Simulation summary

We ran PET-MAD-S 1.6 (machine-learned potential) on BaAgAlH6 in F-43m and found that its atomic volume is 13.0 A^3/atom. When CrIr2Rh in I4/mmm, #139 is calculated with DFT-HSE06 (remark: doubtful: it includes the strain energy of another functional's geometry), the formation energy from the elements is -0.06 eV atom⁻¹. We ran DFT-HSE06 on Ru_Pt (11-fold site) in Pt2Ge in P31m, #157 (1 in 18) and found that its electronic density of states near the Fermi level (within about 0.4 eV) is 0.247 states/eV per atom. When the (11-20) surface plane of FeCoPt in P-6m2, #187 (6.1 Å film) is calculated with SevenNet-l3i5 (machine-learned potential), the surface energy is 2.53 J/m². When the (10-10) surface of PtAl4Si in R-3m (4.9 Å film) is calculated with MACE-MPA-0 (machine-learned potential), the surface energy is 1.15 J/m². We ran BLYP on In_Cd (next to 1 S, 1 Se and 2 Te) in Cd4SSe2Te in Pma2, #28 (1 in 16) (remark: doubtful: it includes the strain energy of another functional's geometry) and found that its ΔE_sub is 0.58 eV. We ran r²SCAN+SOC on the (0 0 1) surface plane of Pd3AuSn in C2/c, #15 (4.6 Å film) and found that its work function Φ is 4.96 eV. When Ti2Ta3Ge3 in P63/mcm, #193 is calculated with DFT-r2SCAN (remark: doubtful: a reported test of magnetic order or of stability may not show what is said of it), the electronic density of states near the Fermi level (within about 0.4 eV) is 0.724 states/eV per atom. We ran DFT-HSE06 on Zr_Ti in Ti2In5 in P4/mbm, #127 (25% Zr) and found that its electronic density of states near the Fermi level (within about 0.4 eV) is 0.479 states/eV per atom. When Mg2Rh in I4/mcm, #140 is calculated with DFT-r2SCAN, the electronic density of states near the Fermi level (within about 0.4 eV) is 0.392 states/eV per atom. We ran HISS on the (1 0 0) surface plane of CaAu2In2 in I4/mmm, #139 (8.6 Å film) (remark: doubtful: it includes the strain energy of another functional's geometry) and found that its surface energy is 0.76 J/m². We ran SevenNet-0 (machine-learned potential) on Fe2PtPdSiGe in P4mm and found that its atomic volume is 13.3 A^3/atom.